DFT results

With DFT (PBEsol), we obtain for one Ag atom adsorbed on Si(111) with each topmost Si atom capped by a single H (remark: the same calculation in r2SCAN+rVV10 missed its lab check on barriers) an adatom migration barrier for hopping in the most favourable direction of 0.205 eV.
Calculations on an isolated Ti adatom on a 1T-HfS2 monolayer with DFT (PBEsol) (remark: the same calculation in r2SCAN+rVV10 missed its lab check on barriers) yield an adatom migration barrier for hopping in the most favourable direction of 1.266 eV.
With DFT (PBEsol), we obtain for a single adsorbed cobalt atom on (0001)-oriented ruthenium strained 3% in biaxial tension (remark: not checked against measurements) an adatom migration barrier for hopping in the most favourable direction of 0.381 eV.
Calculations on a homoepitaxial Cu adatom on Cu(111) under 1.5% biaxial compressive strain with r2SCAN+rVV10 (remark: not checked against measurements) yield an adatom migration barrier for hopping in the most favourable direction of 0.051 eV.
Calculations on an isolated Fe adatom on single-layer MoS2 with HSE06//r2SCAN+rVV10 (remark: the same calculation in r2SCAN+rVV10 missed its lab check on barriers) yield an adatom migration barrier for hopping in the most favourable direction of 0.526 eV.
With r2SCAN+rVV10, we obtain for an isolated F adatom on the clean, Ti-terminated TiN(111) surface (remark: this method missed its lab check on barriers; the program warned about an electronic state; the slab's magnetism may be an artefact) an adatom migration barrier for hopping in the most favourable direction of 0.420 eV.
With r2SCAN+rVV10, we obtain for one adsorbed Co atom on an Os(0001) substrate (remark: this method missed its lab check on barriers) an adatom migration barrier for hopping in the most favourable direction of 0.259 eV.
Calculations on one adsorbed Ru atom on an Pt(100) substrate with RPBE (remark: the same calculation in r2SCAN+rVV10 missed its lab check on barriers) yield an adatom migration barrier for hopping in the most favourable direction of 1.130 eV and an E_a for exchange with a surface atom of 0.250 eV.
Calculations on an adsorbed Mo monomer on a pseudomorphic Nb double layer on W(110) with DFT (PBEsol) (remark: not checked against measurements; the added element's arrangement is assumed) yield an adatom migration barrier for hopping in the most favourable direction of 0.261 eV.
Calculations on one adsorbed Ni atom on an Al(111) substrate with r2SCAN+rVV10 (remark: this method missed its lab check on barriers) yield an adatom migration barrier for hopping in the most favourable direction of 0.063 eV and an E_a for exchange with a surface atom of 0.347 eV.
With rev-vdW-DF2, we obtain for a single Mn atom adsorbed on the bare (001) surface of W2N in the tetragonal β-Mo2N structure (remark: the same calculation in r2SCAN+rVV10 missed its lab check on barriers; the adatom is metastable, as it's lower once it enters or rearranges the surface; the surface is metastable, as it has a lower form) an adatom migration barrier for hopping in the most favourable direction of 0.671 eV.
With DFT (PBEsol), we obtain for one adsorbed Mo atom on an Re(0001) substrate (remark: the same calculation in r2SCAN+rVV10 missed its lab check on barriers) an adatom migration barrier for hopping in the most favourable direction of 0.330 eV.
Calculations on a single Rh adatom on Rh(111) with 25% of the surface-layer atoms replaced by Al with DFT (PBEsol) (remark: not checked against measurements; the added element's arrangement is assumed) yield an adatom migration barrier for hopping in the most favourable direction of 0.329 eV.
Calculations on a single Mo adatom on Ta(110) covered by one pseudomorphic Ti layer with RPBE (remark: not checked against measurements; the added element's arrangement is assumed) yield an adatom migration barrier for hopping in the most favourable direction of 0.382 eV and an E_a for exchange with a surface atom of 0.822 eV.
Calculations on one adsorbed W atom on an Mo(100) substrate with r2SCAN+rVV10 (remark: this method missed its lab check on barriers; the slab's magnetism may be an artefact) yield an adatom migration barrier for hopping in the most favourable direction of 2.243 eV and an E_a for exchange with a surface atom of 1.535 eV.
With RPBE, we obtain for a single Cu adatom on Co(0001) with Ag in a quarter of its top layer (remark: not checked against measurements; the added element's arrangement is assumed) an adatom migration barrier for hopping in the most favourable direction of 0.394 eV.
With DFT (PBEsol), we obtain for a single Zn adatom on uncoated GaN(10-10) (remark: the same calculation in r2SCAN+rVV10 missed its lab check on barriers) an adatom migration barrier for hopping in the most favourable direction of 0.594 eV and a hopping diffusion barrier along the second easiest direction of 0.875 eV.
With HSE06//r2SCAN+rVV10, we obtain for a single F adatom on bare AlN(10-10) (remark: the same calculation in r2SCAN+rVV10 missed its lab check on barriers) an adatom migration barrier for hopping in the most favourable direction of 0.821 eV and a hopping diffusion barrier along the second easiest direction of 3.207 eV.
With RPBE, we obtain for one adsorbed O atom on an Pd(111) substrate (remark: the same calculation in r2SCAN+rVV10 missed its lab check on barriers; the slab's magnetism may be an artefact) an adatom migration barrier for hopping in the most favourable direction of 0.486 eV.
Calculations on a single Ir adatom on Ir(111) with 25% of the surface-layer atoms replaced by Ru with RPBE (remark: not checked against measurements; the added element's arrangement is assumed) yield an adatom migration barrier for hopping in the most favourable direction of 0.412 eV.
Calculations on a homoepitaxial Au adatom on Au(111) under 1.5% biaxial compressive strain with DFT (PBEsol) (remark: not checked against measurements) yield an adatom migration barrier for hopping in the most favourable direction of 0.117 eV.
Calculations on one adsorbed Cu atom on an Hf(0001) substrate with r2SCAN+rVV10 (remark: this method missed its lab check on barriers; the slab's magnetism may be an artefact) yield an adatom migration barrier for hopping in the most favourable direction of 0.110 eV.
With r2SCAN+rVV10, we obtain for a single Ir adatom on uncoated TiC(100) (remark: this method missed its lab check on barriers) an adatom migration barrier for hopping in the most favourable direction of 0.364 eV.
With rev-vdW-DF2, we obtain for a single Cu adatom on bare CoSi2(111), ending in a Si-Co-Si trilayer (remark: the same calculation in r2SCAN+rVV10 missed its lab check on barriers) an adatom migration barrier for hopping in the most favourable direction of 0.914 eV.
With HSE06//r2SCAN+rVV10, we obtain for a single Cu adatom on monolayer h-BN (remark: the same calculation in r2SCAN+rVV10 missed its lab check on barriers) an adatom migration barrier for hopping in the most favourable direction of 0.075 eV.
Calculations on one manganese atom adsorbed on the bare (0001) face of β-phase Si3N4 with rev-vdW-DF2 (remark: the same calculation in r2SCAN+rVV10 missed its lab check on barriers; the surface is metastable, as it has a lower form) yield an adatom migration barrier for hopping in the most favourable direction of 1.347 eV.
Calculations on one Au atom adsorbed on bare NiSi(010) (Pnma, b < a and b < c) with RPBE (remark: the same calculation in r2SCAN+rVV10 missed its lab check on barriers; the thin slab distorts; the surface is metastable, as it has a lower form) yield an adatom migration barrier for hopping in the most favourable direction of 0.108 eV and a hopping diffusion barrier along the second easiest direction of 1.040 eV.
With r2SCAN+rVV10, we obtain for one adsorbed Ru atom on an Ag(111) substrate (remark: this method missed its lab check on barriers) an adatom migration barrier for hopping in the most favourable direction of 0.042 eV.
Calculations on a lone silver adatom on the graphene surface with rev-vdW-DF2 (remark: the same calculation in r2SCAN+rVV10 missed its lab check on barriers) yield an adatom migration barrier for hopping in the most favourable direction of 0.000 eV.